Calculated properties

Q: What does r2SCAN+rVV10 give for the F₂NP (110) surface [Cmc2₁, no. 36]?
A: The surface energy is 0.11 J/m2.

Task: estimate the r2SCAN meta-GGA result for the (30-31) surface of Sc3Pt2In3 [P-62m].
Answer: surface energy 1.37 J/m2

Task: estimate the r2SCAN+D4 result for the AsHfSe (011) surface [Immm, no. 71].
Answer: surface energy 0.65 J/m2

Task: estimate the r2SCAN meta-GGA result for the Ag₆Cu₂F₃₂K₅Tb (100) surface [C2, no. 5] (remark: perhaps lowered by a distortion).
Answer: surface energy 0.39 J/m2

Task: estimate the r2SCAN meta-GGA result for the Ga₄Mg₇ (202̄1) surface [P6̄m2, no. 187].
Answer: surface energy 0.75 J/m2

Q: What does r2SCAN+rVV10 give for the (40-41) surface of S [R-3]?
A: The surface energy is 0.20 J/m2.

Task: estimate the r2SCAN meta-GGA result for the (010) surface of Pr3Lu3CrSbTe [Pnnm].
Answer: surface energy 0.80 J/m2

Q: What does r2SCAN meta-GGA give for the Mn₄ScTi (0001) surface [R3m, no. 160]?
A: The surface energy is 1.83 J/m2.

Q: What does r2SCAN meta-GGA give for the B₂Mn₂Th (103) surface [I4/mmm, no. 139]?
A: The surface energy is 1.69 J/m2.

Q: What does r2SCAN meta-GGA give for the Co₁₅Ni₂Pd (112̄0) surface [P6̄2m, no. 189]?
A: The surface energy is 2.26 J/m2.

Task: estimate the r2SCAN+rVV10 result for the At₄CsRb₂Tl (112) surface [P4/mmm, no. 123].
Answer: surface energy 0.22 J/m2

Q: What does r2SCAN meta-GGA give for the In₃Na (100) surface [Pm3̄m, no. 221]?
A: The surface energy is 0.43 J/m2.

Q: What does r2SCAN meta-GGA give for the C11b NbSi₂ (105) surface [I4/mmm, no. 139]?
A: The surface energy is 1.85 J/m2.

Task: estimate the DFT (PBEsol) result for the B₂NTaTi (101̄3) surface [P3m1, no. 156].
Answer: surface energy 3.40 J/m2

Task: estimate the r2SCAN+rVV10 result for the GaHg₂LiS₄ (114) surface [I4̄, no. 82].
Answer: surface energy 0.59 J/m2

Q: What does r2SCAN meta-GGA give for the CrFe₄Mn₃Ti₃Zr (011) surface [Pm, no. 6]?
A: The surface energy is 2.47 J/m2.